| formula | space group | case | theory | remark | substitution energy [eV] |
|---|---|---|---|---|---|
| cubic PtSbSe | P2_13 | In on the Sb site, 1 in 16 | PBEsol | doubtful | -0.33 |
| tetragonal Zr2AgIn | P4/mmm | Cd on the Ag site, 1 in 8 | PET-OMAD-S (machine-learned potential) | - | -0.16 |